| formula | space group | system | theory | remark | result |
|---|---|---|---|---|---|
| MoCo2PtSi5 | Cm | - | DFT (PBEsol) | - | calculated E_gap 0.00 eV |
| CoPt12Ni3 | P4/mmm | - | DFT (PBEsol) | - | net magnetization 0.36 μ_B/atom |
| H5NCl2 | Imm2 | - | DFT-LDA | doubtful: it includes the strain energy of another functional's geometry | enthalpy of formation -0.80 eV/atom |
| MnFeF6 | R-3 | - | DFT (PBEsol) | not the ground state | D(E) averaged from about 0.2 eV below to about 0.2 eV above E_F 0.714 states/eV per atom; spin polarization P close to the Fermi level -34.86 %; G_VRH 24.61 GPa; Young's modulus (Voigt–Reuss–Hill average) 45.89 GPa; second-order elastic constant C11 49.25 GPa; second-order elastic constant C12 -28.00 GPa |
| BaBiSbO6 | P312 | in the BaBiAsO6 lattice | PBEsol+D3(BJ) | - | hole effective mass (harmonic mean over directions) 2.565 mₑ |
| Co3Ni4 | I4/mmm | +1.6% [001] uniaxial strain | DFT (PBEsol) | - | net magnetization 1.03 μ_B/atom |
| CePt4In | F-43m | (001) in-plane biaxial strain of +2% | PET-OMat-S (machine-learned potential) | - | average volume per atom 19.2 Å³/atom |
| In2Ga3P4Sb | Cm | - | DFT (PBEsol) | - | electron effective mass 0.06 mₑ |
| CaAlCl6 | Fm-3m | - | PET-MAD-S 1.6 (machine-learned potential) | - | enthalpy of formation -1.73 eV/atom |
| Ca2CdPSb | Cmc21 | -1% [100] uniaxial strain | DFT (PBEsol) | doubtful | electron effective mass 0.29 mₑ |
| KLi3H4Se4 | P2 | - | DD-r2SCANH | - | calculated E_gap 5.07 eV |
| Ti4Mn3Fe | P4/mmm | - | MACE-MPA-0 (machine-learned potential) | - | average volume per atom 13.1 Å³/atom |